gaseous IrMeCl3⁺, singlet, cation of: trichloro(methyl)iridium by B2GP-PLYP-D3(BJ)//ωB97X-D3(BJ) -> electronic energy of the triplet relative to the singlet 0.43 eV
C-for-Se substitution in a freestanding 1T-phase PtSe₂ monolayer by DFT-HSE06 (remark: a charge is only barely stable) -> most stable charge with Fermi level in mid gap 0.00 e, highest stable charge 0.00 e, lowest stable charge -1 e
a-HfO₂ with an OH site density of 6.7 sites/nm², reaction C4H9S* + H* → BuSH at a full inhibitor layer of butanethiol (bound by BuSH + OH* → C4H9S* + H2O; 3.3 per nm²), 1.19 nm² supercell by transition-state theory on optB88-vdW//r2SCAN+rVV10 (remark: r2SCAN+rVV10 missed its lab check on layers' densities and losses; one patch of a glass that a learned potential made) -> log10 of the net rate per site in s⁻¹, ignoring competing reactions (150 °C) -8.8, log10 of the net rate per site in s⁻¹, ignoring competing reactions (250 °C) -3.7, log10 of the net rate per site in s⁻¹, ignoring competing reactions (350 °C) -0.2, log10 of the net rate per site in s⁻¹, ignoring competing reactions (450 °C) 2.2
clean Si(001)-2×1 with one Sb atom just underneath the site, reaction AsH3(g) → AsH2* + H* (dissociative adsorption) at the two atoms of one dimer (bare Si and bare Si), 2.36 nm² surface cell by rev-vdW-DF2//r2SCAN+rVV10 (remark: not checked against measurements; its electronic state is in doubt) -> adsorption energy before reaction (negative if bound) -0.86 eV
tetragonal (P4mm) KNbO₃(001) sandwiched between short-circuited Pt(001) electrodes, 17 cation planes thick, ending in NbO2, fcc Pt strained to fit the film, abrupt single-domain model, at the interface that the polarization points toward by r2SCAN+rVV10 (remark: not checked against measurements) -> distance from the film's outermost cations to the electrode's first plane 2.07 Å, buckling of the electrode's first plane 0.00 Å, Bader charge of the nearer half of the electrode -1.06 e/nm², mean Bader charge of the film's outermost O -1.13 e, greatest height of the film's O beyond its outermost cations -0.15 Å
dissociative attachment process e + SiOI₂ → O + SiI₂⁻ in the gas phase by ωB97M-V//ωB97X-D3(BJ) (remark: not checked against measurements) -> thermochemical threshold energy at 0 K 3.70 eV
adsorbed PF₂ on Si-terminated NiSi₂(111) by optB88-vdW//rev-vdW-DF2 (remark: the same calculation in rev-vdW-DF2 missed its lab check) -> formation energy (against HF(g), PH3(g) and H2(g)) -1.27 eV
tricarbonyl(1,3-cyclohexadiene)ruthenium adsorbed on W(110), with half a layer of O in threefold hollows (2×1), 0.88 intact molecules per nm² by r2SCAN+rVV10 (remark: not checked against measurements; a bond of the surface opens) -> adsorption energy (negative if bound) -2.66 eV
Ru(0001), with a quarter layer of O in hcp hollows (2×2), adsorbed product of the step Ru(EtCp)2 → C14H17Ru* + H* (Ru(EtCp)2 dissociates at a C-H bond of an ethyl's CH3), coverage 0.99 per nm² by r2SCAN on r2SCAN+rVV10 geometries (remark: the product may have lower forms) -> work function with the adsorbate 4.03 eV
TaSi₂ (tantalum disilicide) [P6₂22, no. 180], F at a vacancy trap on the Si sublattice, F coordination: 1 Si + 1 Ta by PBEsol on rescaled r2SCAN geometries (remark: not checked against measurements) -> binding energy of interstitial F to the vacancy (positive if they attract, without zero-point energy) 2.77 eV, binding energy of interstitial F to the vacancy (positive if they attract, with zero-point energy from r2SCAN) 2.79 eV
perovskite CaTiO3 with 3 La for Ca and 3 Al for Ti in 8 formula units, one quasi-random cell, stress-free, space group P1, pseudocubic axes a ≤ b ≤ c, single domain at 0 K and fixed strain by DFT (LDA) (remark: the same calculation in r2SCAN+rVV10 missed its lab check; the perovskite cell's tilts and polarity may come from its cation order; the cell is polar, so this may be a frozen ferroelectric's response; r2SCAN+rVV10 overestimates undoped CaTiO3's permittivity) -> lowest principal static permittivity 39.7, middle principal static permittivity 58.7, highest principal static permittivity 75.3
β-Ga2O3 (C2/m) with Sc on 8.33% of the Ga sites (3.2×10²¹ cm⁻³), periodic array of neutral dopants, site beside 6 O, at the undoped r2SCAN lattice, no spin-orbit coupling by HSE06 on r2SCAN geometries (remark: not checked against measurements) -> number of free carriers per dopant in the host's bands 0.00, computed band gap of the undoped host 4.151 eV, computed gap between the doped cell's filled and empty bands (at the sampled k-points) 4.457 eV
unsupported 4-cation-layer (001) slab cleaved from ferroelectric o-Hf₀.₅Zr₀.₅O₂ (Pca21), polar c axis, alternating Hf and Zr planes, 2 H₂O adsorbed on each surface per 26 Å² cell, surfaces labeled by the as-cut polarization by LDA on r2SCAN+rVV10 geometries (remark: not checked against measurements; the film left that phase as it relaxed, and what it became depends on the search; sensitive to the arrangement of H) -> vacuum level at the polarization's positive face minus that at its negative face 0.01 eV
wurtzite gallium(III) nitride [P6₃mc, no. 186], N self-interstitial, charge +1, spin 1, about Cs symmetry, nucleus: N with 4 Ga at 1.90 to 1.96 Å, 2.85 Å from the atom with the most spin, mean of 2 alike by DFT-HSE06 (remark: the sign means little, as η is near 1) -> quadrupole coupling eQVzz/h of ¹⁴N -0.54 MHz, field-gradient asymmetry η 0.99
O vacancy near the interface of SiO₂ on Si₃N₄, depth 0.4 Å from interface 2 into amorphous Si₃N₄, site bonded to 2 Si, EF at VBM(a-Si₃N₄), relative to gas-phase O₂ molecules by DFT-r2SCAN (remark: one site in one model; not checked against measurements) -> formation energy (charge +2) 6.12 eV, formation energy (charge +1) 6.41 eV, formation energy (charge 0) 5.93 eV
decomposition of adsorbed Ta(CH₃CH(CH₂)CH₃)Br₄ to adsorbed Ta(CH₃C(CH₂)CH₃)Br₄ and an adsorbed hydrogen atom on the aluminum-terminated (110) surface of Al₃Ta by rev-vdW-DF2 (remark: this method puts whole depositions too far uphill) -> reaction energy (each species adsorbed separately) 0.54 eV